DFT results

alpha-quartz SiO2 (P3_221, No. 154), C atom occupying an O lattice site adjacent to a F interstitial, in its lowest form at each charge
functional: HSE06 hybrid DFT
remark: not checked against measurements
(0/-) charge transition level above the VBM: 5.57 eV
pressure coefficient of the (0/-1) charge transition level with respect to the valence band edge: 10 meV/GPa
pressure coefficient of EC − ε(0/-1): 95 meV/GPa

hafnium oxide (HfO2) (P4_2/nmc, No. 137), B atom occupying an O lattice site
functional: r²SCAN with HSE06 band edges
remark: an unsure finite-size correction; the host's gap may be too narrow
(5+/3-) charge transition level above the VBM: 4.44 eV
(5+/3-) charge transition level below the CBM: 1.92 eV

bixbyite In2O3 (Ia-3, No. 206), Co interstitial
functional: r²SCAN with HSE06 band edges
remark: a lower state may be missing; less sure for a partly filled d or f shell; a charge may not be stable; an unsure finite-size correction; the carriers may be the host's own; the host's gap may be too narrow
(4+/3+) charge transition level above the VBM: 0.09 eV
(4+/3+) charge transition level below the CBM: 2.51 eV

cubic diamond (C), B at a substitutional site
functional: HSE06 hybrid DFT
remark: may be too deep; the host's gap may be too narrow; not checked against measurements
(0/-) charge transition level above the VBM: 0.41 eV
(0/-) charge transition level below the CBM: 4.89 eV
experiment: C (diamond, Fd-3m): defect level above the valence band = 370 meV (for B, acceptor), defect level above the valence band = 370 meV (for B, shallow acceptor)

O on S's site in free-standing monolayer SnS (puckered)
functional: rev-vdW-DF2
remark: the same atoms are lower as another defect; such values missed their lab check
(0/2-) charge transition level above the VBM: 1.81 eV
(0/2-) charge transition level below the CBM: -0.30 eV
defect level ε(0/-2) with respect to the vacuum level: -2.98 eV

intralayer interstitial C in free-standing monolayer SnS2 (1T phase)
functional: r²SCAN+rVV10+SOC
remark: the same atoms are lower as another defect; such values missed their lab check
(-/2-) charge transition level above the VBM: 2.62 eV
(-/2-) charge transition level below the CBM: -0.66 eV
defect level ε(-1/-2) with respect to the vacuum level: -4.49 eV

interstitial Mg atom in a-SiC:H with 42% H, mean over cells' lowest sites
functional: r²SCAN+rVV10 on r²SCAN geometries
remark: not checked against measurements; the glass is a bond-switching model
(2+/0) charge transition level above the VBM: 0.56 eV

2H-MoS2, Rh atom occupying a Mo lattice site
functional: DD-RSH-CAM
remark: less sure for a partly filled d or f shell; a charge may not be stable; a lower state may be missing
(-/2-) charge transition level above the VBM: 1.39 eV
(-/2-) charge transition level below the CBM: 0.08 eV

ordered In0.125Al0.875N (Cm, No. 8), Cr atom occupying an In lattice site, an ordered alloy
functional: r²SCAN with HSE06 band edges
remark: less sure for a partly filled d or f shell; the host's gap may be too narrow; this method missed its lab check
(2+/+) charge transition level above the VBM: 0.59 eV
(2+/+) charge transition level below the CBM: 3.94 eV
(+/0) charge transition level above the VBM: 2.90 eV
(+/0) charge transition level below the CBM: 1.63 eV
(0/-) charge transition level above the VBM: 3.86 eV
(0/-) charge transition level below the CBM: 0.67 eV

gallium arsenide (GaAs), Ti atom occupying a Ga lattice site, in its lowest form at each charge
functional: r2SCAN meta-GGA
(+/0) charge transition level above the VBM: 0.38 eV
pressure coefficient of the (+1/0) charge transition level with respect to the valence band edge: -1 meV/GPa
pressure coefficient of EC − ε(+1/0): 111 meV/GPa
experiment: GaAs (F-43m): defect level above the valence band = 0.6 eV (for Ti, donor, substitutional, DLTS)

zinc-blende Ge0.5Si0.5, Ir atom occupying a Si lattice site
functional: r²SCAN with HSE06 band edges
remark: spin-orbit coupling matters here, and is left out; less sure for a partly filled d or f shell
(+/0) charge transition level above the VBM: 0.46 eV
(+/0) charge transition level below the CBM: 0.63 eV
(0/-) charge transition level above the VBM: 0.91 eV
(0/-) charge transition level below the CBM: 0.19 eV

sinoite (Si2ON2), Cd atom occupying a Si lattice site
functional: r²SCAN with HSE06 band edges
remark: an unsure finite-size correction; the host's gap may be too narrow; the carriers probably lie mostly on the host's atoms
(2-/4-) charge transition level above the VBM: 6.10 eV
(2-/4-) charge transition level below the CBM: 0.52 eV

Si, Pt at a substitutional site adjacent to Sn at a substitutional site, net spin 0 μB at charge 0 and 1 μB at charge -1
functional: HSE06 hybrid DFT
remark: the spin is unsure
(0/-) charge transition level above the VBM: 0.99 eV
(0/-) charge transition level below the CBM: 0.15 eV

α-TeO2 (P4_12_12, No. 92), N atom occupying an O lattice site
functional: r²SCAN with HSE06 band edges
remark: an unsure finite-size correction; the host's gap may be too narrow; this method missed its lab check
(5+/2+) charge transition level above the VBM: 1.27 eV
(5+/2+) charge transition level below the CBM: 2.89 eV

ferroelectric LiTaO3, Ti atom occupying a Ta lattice site
functional: HSE06 hybrid DFT
remark: less sure for a partly filled d or f shell; the host's gap is unsure; this method missed its lab check
(3+/2+) charge transition level above the VBM: 1.26 eV
(3+/2+) charge transition level below the CBM: 4.23 eV
(-/2-) charge transition level above the VBM: 4.71 eV
(-/2-) charge transition level below the CBM: 0.78 eV

4H-SiC (P6_3mc, No. 186), Ag atom occupying a Si lattice site, on the hexagonal site of Si, net spin 3 μB at charge 0 and 2 μB at charge -1
functional: r2SCAN meta-GGA
remark: the spin is unsure; this method missed its lab check
(0/-) charge transition level above the VBM: 1.17 eV
(0/-) charge transition level below the CBM: 1.43 eV

Se on S's site in free-standing monolayer GaS
functional: r²SCAN+rVV10
remark: such values missed their lab check
(0/2-) charge transition level above the VBM: 3.56 eV
(0/2-) charge transition level below the CBM: -0.76 eV
defect level ε(0/-2) with respect to the vacuum level: -2.93 eV

hexagonal La2O3 (P-3m1, No. 164), Ru interstitial
functional: r²SCAN with HSE06 band edges
remark: a lower state may be missing; less sure for a partly filled d or f shell; r2SCAN misplaces the host's 4f levels; the host's gap may be too narrow
(3+/2+) charge transition level above the VBM: 1.69 eV
(3+/2+) charge transition level below the CBM: 3.60 eV
(2+/+) charge transition level above the VBM: 3.39 eV
(2+/+) charge transition level below the CBM: 1.90 eV
(+/0) charge transition level above the VBM: 3.83 eV
(+/0) charge transition level below the CBM: 1.45 eV

cubic BAs (F-43m), interstitial Al
functional: G0W0@r²SCAN + r²SCAN relaxation energies
remark: a lower state may be missing; an unsure finite-size correction; not converged with the cell's size; not checked against measurements
(3+/2+) charge transition level above the VBM: 0.57 eV

tetragonal BaTiO3, Fe atom occupying a Ti lattice site
functional: HSE06 hybrid DFT
remark: the perfect host is probably unstable at 0 K; less sure for a partly filled d or f shell; the host's gap is unsure; this method missed its lab check
(2+/+) charge transition level above the VBM: 0.41 eV
(2+/+) charge transition level below the CBM: 2.96 eV
(+/-) charge transition level above the VBM: 0.59 eV
(+/-) charge transition level below the CBM: 2.77 eV
(-/2-) charge transition level above the VBM: 2.51 eV
(-/2-) charge transition level below the CBM: 0.86 eV

oxygen interstitial (O_i) in a-In-Ga-Zn-O with In:Ga:Zn = 1:3:2, at a site where it rests at charge 0 as a peroxide ion, with O bonded to Ga at 1.87 Å, Zn at 2.13 Å, In at 2.46 Å, and O bonded to In at 2.18 Å, In at 2.26 Å
functional: r2SCAN meta-GGA
remark: a learned potential made the glass; not checked against measurements, and a related check on crystals missed; one site in one model
(0/2-) charge transition level above the VBM: 0.68 eV

ordered Hf0.5Zr0.5O2 (P2_1, No. 4), C atom occupying a Zr lattice site, an ordered alloy
functional: HSE06 hybrid DFT
remark: a charge may not be stable; the carriers may be the host's own; the host's gap may be too narrow
(3-/4-) charge transition level above the VBM: 5.22 eV
(3-/4-) charge transition level below the CBM: 0.52 eV

1T-HfS2 (P-3m1), interstitial Ta
functional: HSE06 hybrid DFT
remark: a lower state may be missing; not converged with the cell's size; spin-orbit coupling matters here, and is left out; a less sure level; less sure for a partly filled d or f shell; an unsure finite-size correction; this method missed its lab check
(5+/4+) charge transition level above the VBM: 0.32 eV
(5+/4+) charge transition level below the CBM: 1.51 eV

Na_In defect in a free-standing InSe monolayer
functional: HSE06 hybrid DFT
remark: the same atoms are lower as another defect; a charge is only barely stable; such values missed their lab check
(2+/0) charge transition level above the VBM: 0.05 eV
(2+/0) charge transition level below the CBM: 2.22 eV
defect level ε(+2/0) with respect to the vacuum level: -6.39 eV

aluminum nitride (AlN), Be atom occupying an Al lattice site adjacent to an Al vacancy, net spin 0 μB at charge 0 and 1 μB at charge -1
functional: DD-r²SCAN
remark: the spin is unsure; may be a broken-symmetry spin state
(0/-) charge transition level above the VBM: 2.13 eV
(0/-) charge transition level below the CBM: 4.52 eV

aluminum arsenide (AlAs), Rh atom occupying an Al lattice site
functional: HSE06 hybrid DFT
remark: less sure for a partly filled d or f shell
(+/0) charge transition level above the VBM: 0.54 eV
(+/0) charge transition level below the CBM: 1.55 eV
(0/-) charge transition level above the VBM: 1.27 eV
(0/-) charge transition level below the CBM: 0.82 eV

α-Al2O3 (R-3c), interstitial Cr
functional: DD-RSH-CAM
remark: a lower state may be missing; less sure for a partly filled d or f shell; the host's gap may be too wide; this method missed its lab check
(2+/+) charge transition level above the VBM: 7.44 eV
(2+/+) charge transition level below the CBM: 2.54 eV
(+/0) charge transition level above the VBM: 8.93 eV
(+/0) charge transition level below the CBM: 1.05 eV

Si adsorbed on free-standing single-layer 2H-MoTe2
functional: HSE06 hybrid DFT
remark: the same atoms are lower as another defect; such values missed their lab check
(2+/+) charge transition level above the VBM: 0.28 eV
(2+/+) charge transition level below the CBM: 1.29 eV
defect level ε(+2/+1) with respect to the vacuum level: -4.94 eV
(+/0) charge transition level above the VBM: 0.75 eV
(+/0) charge transition level below the CBM: 0.81 eV
defect level ε(+1/0) with respect to the vacuum level: -4.46 eV

gallium nitride (GaN), F atom occupying a N lattice site adjacent to an O atom occupying a N lattice site, in its lowest form at each charge
functional: HSE06 hybrid DFT
remark: the pair may not be bound; its two charges lie on unlike sites or axes; not checked against measurements
(3+/+) charge transition level above the VBM: 2.05 eV
pressure coefficient of the (+3/+1) charge transition level with respect to the valence band edge: -9 meV/GPa
pressure coefficient of EC − ε(+3/+1): 47 meV/GPa

lead zirconium titanium oxide (Pb2ZrTiO6) (R3m, No. 160), P interstitial
functional: r²SCAN with HSE06 band edges
remark: a lower state may be missing; the guest may have taken a host atom's site; the host's gap is unsure
(-/3-) charge transition level above the VBM: 2.89 eV
(-/3-) charge transition level below the CBM: 0.99 eV

romarchite (SnO), N atom occupying an O lattice site
functional: r²SCAN+rVV10 with HSE06 band edges + a hydrogenic model with r²SCAN's band mass
remark: an unsure finite-size correction; this method missed its lab check
(0/-) charge transition level above the VBM: 0.11 eV
(0/-) charge transition level below the CBM: 0.16 eV

ordered Ga0.125Al0.875N (Cm, No. 8), Sb atom occupying a Ga lattice site, an ordered alloy
functional: HSE06 hybrid DFT
remark: the host's gap may be too narrow
(2+/0) charge transition level above the VBM: 3.20 eV
(2+/0) charge transition level below the CBM: 2.03 eV